Crystal & Method & Remark & Result \\
\hline
Rb2PtS2(011) [Immm] deposited on BeSe(110) [F-43m], fit 2 & r²SCAN+rVV10 & - & ideal work of separation (W_sep) 0.233 J m⁻²; minimum interfacial distance 3.38 angstrom; dipole-induced potential shift at the interface -0.714 eV \\
F-43m BeTe(100) on P4/nmm Ba2OTe(001) & r²SCAN+rVV10 & - & ideal work of separation (W_sep) 0.543 J m⁻²; minimum interfacial distance 2.48 angstrom; dipole-induced potential shift at the interface 2.46 eV \\
CuInS2(110) [I-42d] deposited on CuGaSe2(110) [I-42d] & r²SCAN+rVV10 & - & ideal work of separation (W_sep) 1.24 J m⁻²; minimum interfacial distance 2.26 angstrom; dipole-induced potential shift at the interface -0.0317 eV \\
InAs(110) [F-43m]/HfO2(110) [Pca2_1] & r²SCAN+rVV10 with HSE06 band edges & - & hole barrier from InAs into HfO2 3.14 eV; electron barrier from HfO2 into InAs -2.61 eV \\
interface of InAs with AlAs, strained to In0.498Ga0.502As (001) & HSE06 + spin-orbit coupling & - & electron barrier from InAs into AlAs 0.791 eV; hole barrier from InAs into AlAs 0.557 eV; calculated Eg(InAs) 0.317 eV; calculated Eg(AlAs) 1.67 eV \\
2D heterostructure MoTeS/ZrSeS & r²SCAN+rVV10 with HSE06 band edges & - & electron barrier from ZrSeS into MoTeS 0.114 eV \\
Pca21 HfO2(210) on C2/c Nb2O5(100) & r²SCAN+rVV10 & - & ideal work of separation (W_sep) 1.95 J m⁻²; minimum interfacial distance 1.99 angstrom; dipole-induced potential shift at the interface -0.529 eV \\
Ru(10-10) [P6_3/mmc] deposited on MgTe2O5(010) [Pbcn] & r²SCAN+rVV10 & this method failed a lab check: work of separation & ideal work of separation (W_sep) 1.52 J m⁻² \\